DFT results

Compound; Symmetry; Case; Method; Remark; Result
Bi1 In1 Sn1 Te4; -; 2D form, +1% uniaxial strain along a shortest lattice vector; AM05; -; "strain energy per atom 0.290 meV atom⁻¹; uniaxial stress (tension positive) 0.510 N/m"
hexagonal As1 Bi1 K6; P-6m2; -1% biaxial strain in the (10-10) plane; SevenNet-l3i5 (machine-learned potential); -; "strain energy per atom 0.450 meV atom⁻¹; average in-plane stress (tensile positive) -0.166 GPa"
chalcopyrite silver indium selenide; -; +0.5% biaxial strain in the (110) plane; PET-OMAD-S (machine-learned potential); -; "strain energy per atom 0.314 meV atom⁻¹; average in-plane stress (tensile positive) 0.367 GPa"
tetragonal Au1 Nb1; P4/mmm; -1% biaxial strain in the (001) plane; optB88-vdW; doubtful; strain energy per atom 1.235 meV atom⁻¹